Calculated properties

TPSS predicts that a freestanding sheet of plumbous iodide (PbI₂) (isotropic in-plane strain of +2%) has an EA of 4.01 eV.
PBE gives a freestanding sheet of Bi₄Sb₂S₉ an EA of 5.58 eV.
r2SCAN predicts that a freestanding sheet of Bi₅SbSeTe₈ has an EA of 4.36 eV.
HSE03 predicts that a freestanding sheet of PbHgSe₂ (isotropic in-plane strain of +1.5%) (remark: doubtful) has an EA of 5.74 eV.
revTPSS predicts that a freestanding sheet of ordered SiAs₀.₅P₀.₅ (isotropic in-plane strain of +1%) (remark: doubtful) has an EA of 4.02 eV.
PBEsol predicts that a freestanding sheet of TiZr₂S₆ (in-plane uniaxial ε = +2.4%, ⊥ shortest lattice translation) has an EA of 5.61 eV.
PBEsol gives a freestanding sheet of TiSn₂S₆ an EA of 5.83 eV.
PBE gives a freestanding sheet of ZrSeTe (remark: doubtful) an EA of 5.14 eV.
r2SCAN gives a sheet of Bi2SeTe2 an EA of 4.57 eV.
r2SCAN predicts that a sheet of MoWS4 has an EA of 4.20 eV.
MS2 predicts that a freestanding sheet of In₃GaSe₃S (remark: doubtful) has an EA of 4.38 eV.
r2SCAN predicts that a freestanding sheet of ordered MoS₀.₅Se₁.₅ (remark: doubtful) has an EA of 4.28 eV.